First-principles data

At the r2SCAN + spin-orbit coupling level, Ba₂NF (R3m) shows a valence spin splitting of 18 meV, a conduction spin splitting of 0.00 meV and a conduction spin splitting coefficient α of 0.06 eV Å.
According to r2SCAN + spin-orbit coupling, HgCd₄S₅ (R3m) has a valence spin splitting of 7 meV, a valence spin splitting coefficient α of 0.33 eV Å, a conduction spin splitting of 0.00 meV and a conduction spin splitting coefficient α of 0.11 eV Å.
According to r2SCAN + spin-orbit coupling, Cd5(AsO4)3Cl (P63/m) has a valence spin splitting of 0.00 meV, a valence spin splitting coefficient α of 0.00 eV Å, a conduction spin splitting of 0.00 meV and a conduction spin splitting coefficient α of 0.00 eV Å.
According to r2SCAN + spin-orbit coupling, Rb₂SiOSe₂ (C2/m) has a valence spin splitting of 0.00 meV, a valence spin splitting coefficient α of 0.00 eV Å, a conduction spin splitting of 0.00 meV and a conduction spin splitting coefficient α of 0.00 eV Å.
At the r2SCAN + spin-orbit coupling level, TiS2 (P63/mmc) shows a valence spin splitting of 0.00 meV, a valence spin splitting coefficient α of 0.00 eV Å, a conduction spin splitting of 0.00 meV and a conduction spin splitting coefficient α of 0.00 eV Å.
According to r2SCAN + spin-orbit coupling, K₂SiAs₂ (Ibam) has a valence spin splitting of 0.00 meV, a valence spin splitting coefficient α of 0.00 eV Å, a conduction spin splitting of 0.00 meV and a conduction spin splitting coefficient α of 0.00 eV Å.
At the r2SCAN + spin-orbit coupling level, Tl₂HgGeSe₄ (I-42m) shows a valence spin splitting of 0.00 meV, a conduction spin splitting of 0.00 meV and a conduction spin splitting coefficient α of 0.06 eV Å.
According to r2SCAN + spin-orbit coupling, C24H18N6O2 (P-1) has a valence spin splitting of 0.00 meV, a valence spin splitting coefficient α of 0.00 eV Å, a conduction spin splitting of 0.00 meV and a conduction spin splitting coefficient α of 0.00 eV Å.
At the r2SCAN + spin-orbit coupling level, Ca₂PdCl₈ (C2/m) shows a valence spin splitting of 0.00 meV, a valence spin splitting coefficient α of 0.00 eV Å, a conduction spin splitting of 0.00 meV and a conduction spin splitting coefficient α of 0.00 eV Å.
At the r2SCAN + spin-orbit coupling level, Na₂C₆O₄Br₂·4H₂O (P-1) shows a valence spin splitting of 0.00 meV, a valence spin splitting coefficient α of 0.00 eV Å, a conduction spin splitting of 0.00 meV and a conduction spin splitting coefficient α of 0.00 eV Å.
According to r2SCAN + spin-orbit coupling, SnCl4·5H2O (C2/c) has a valence spin splitting of 0.00 meV, a valence spin splitting coefficient α of 0.00 eV Å, a conduction spin splitting of 0.00 meV and a conduction spin splitting coefficient α of 0.00 eV Å.
According to r2SCAN + spin-orbit coupling, Rb₂GeCl₅F (I4mm) has a valence spin splitting of 0.00 meV and a conduction spin splitting of 0.00 meV.
According to r2SCAN + spin-orbit coupling, Nb3SeI6Br (P3m1) has a valence spin splitting of 26 meV, a valence spin splitting coefficient α of 0.18 eV Å, a conduction spin splitting of 0.00 meV and a conduction spin splitting coefficient α of 0.06 eV Å.
According to r2SCAN + spin-orbit coupling, FrLiMgSe2 (I-4m2) has a valence spin splitting of 41 meV, a valence spin splitting coefficient α of 0.20 eV Å and a conduction spin splitting of 0.00 meV.
According to r2SCAN + spin-orbit coupling, HfTi₂Ni₄Sb₄ (I-42m) has a valence spin splitting of 3 meV, a valence spin splitting coefficient α of 0.07 eV Å and a conduction spin splitting of 0.00 meV.
At the r2SCAN + spin-orbit coupling level, Rb₄AuH₃ (Pmmm) shows a valence spin splitting of 0.00 meV, a valence spin splitting coefficient α of 0.00 eV Å, a conduction spin splitting of 0.00 meV and a conduction spin splitting coefficient α of 0.00 eV Å.
According to r2SCAN + spin-orbit coupling, SrYAgTe₃ (P2₁/m) has a valence spin splitting of 0.00 meV, a valence spin splitting coefficient α of 0.00 eV Å, a conduction spin splitting of 0.00 meV and a conduction spin splitting coefficient α of 0.00 eV Å.
At the r2SCAN + spin-orbit coupling level, H₂SO₄ (C2/c) shows a valence spin splitting of 0.00 meV, a valence spin splitting coefficient α of 0.00 eV Å, a conduction spin splitting of 0.00 meV and a conduction spin splitting coefficient α of 0.00 eV Å.
According to r2SCAN + spin-orbit coupling, K₃Th₂NpN₆ (C2/m) has a valence spin splitting of 0.00 meV, a valence spin splitting coefficient α of 0.00 eV Å, a conduction spin splitting of 0.00 meV and a conduction spin splitting coefficient α of 0.00 eV Å.
At the r2SCAN + spin-orbit coupling level, RbNaMgTe₂ (I-4m2) shows a valence spin splitting of 130 meV, a conduction spin splitting of 0.00 meV and a conduction spin splitting coefficient α of 0.08 eV Å.
At the r2SCAN + spin-orbit coupling level, Ba₃CaS₄ (P4/mmm) shows a valence spin splitting of 0.00 meV, a valence spin splitting coefficient α of 0.00 eV Å, a conduction spin splitting of 0.00 meV and a conduction spin splitting coefficient α of 0.00 eV Å.
According to r2SCAN + spin-orbit coupling, C16H15AgN4O3S (P-1) has a valence spin splitting of 0.00 meV, a valence spin splitting coefficient α of 0.00 eV Å, a conduction spin splitting of 0.00 meV and a conduction spin splitting coefficient α of 0.00 eV Å.
According to r2SCAN + spin-orbit coupling, Y₂GeTaN₅ (Cmc2₁) has a valence spin splitting of 4 meV, a valence spin splitting coefficient α of 0.10 eV Å and a conduction spin splitting of 0.00 meV.
At the r2SCAN + spin-orbit coupling level, CeHCl₅ (C2/c) shows a valence spin splitting of 0.00 meV, a valence spin splitting coefficient α of 0.00 eV Å, a conduction spin splitting of 0.00 meV and a conduction spin splitting coefficient α of 0.00 eV Å.